crystal  system  functional  remark  200 K lattice thermal conductivity [W/(m·K)]  400 K lattice thermal conductivity [W/(m·K)]  600 K lattice thermal conductivity [W/(m·K)]
zincblende silicon carbide  Br incorporated on the C sublattice (Br_C), net charge +3 per defect, number density 1 x 10^20/cm^3, scattering by free charge carriers excluded  r²SCAN + T-matrix and Boltzmann transport  this method missed its lab check on dopants that give free carriers; the defect's scattering is probably a little low; may not be converged in the phonon mesh  285  162  117